First-principles data

1. orthorhombic MgVO₃ (Cmcm): PBEsol+SOC magnetic moment 0.20 μB per atom
2. monoclinic Sc₈RuCu₂(110) surface (C2/m), 8.9-Å-thick slab: r2SCAN+SOC surface energy 1.57 J/m²
3. fergusonite yttrium niobate (C2/c), Ni_{Nb} center, 1/4 substitution: DD-RSH-CAM (remark: doubtful) calculated widest gap near the Fermi level 2.767 eV; vs expt.: undoped YNbO4 (C2/c): optical gap 4.1 eV (absorbance spectrum)
4. Hf5Ge3 (P63/mcm): r²SCAN density of states within about 0.4 eV of the Fermi level 0.458 states/eV per atom
5. tetragonal KLaFe₂O₆ (P4/mmm): MS1 (remark: doubtful) spin polarisation near the Fermi level -23.02 %
6. hexagonal LaRuIn(101̄0) surface (P6̄2m), 6.4-Å-thick slab: HISS calculated band gap 0.00 eV
7. tetragonal CrAl(110) surface (P4/nmm), 12.6-Å-thick slab: HSEsol (remark: doubtful: it includes the strain energy of another functional's geometry) surface energy 2.23 J/m²
8. hexagonal Sr₂Au₃Ga₆(101̄0) surface (P6̄2m), 13.6-Å-thick slab: r²SCAN surface energy 0.82 J/m²
9. tetragonal RhPt₃ (P4/mmm), ε_biaxial = +2.4%, strain plane (001): LDA density of states within about 0.4 eV of the Fermi level 1.604 states/eV per atom
10. Mo4Te5S3 (Cm): vdW-DF-cx calculated band gap 0.84 eV
11. trigonal titanium disilicide (P3₂12), Mo_{Si} center, 1/18 substitution: HSE06 density of states within about 0.4 eV of the Fermi level 0.358 states/eV per atom
12. V2Rh9Al (P4/mmm), neutral Rh-on-V antisite, 48-atom cell: LDA density of states within about 0.4 eV of the Fermi level 0.896 states/eV per atom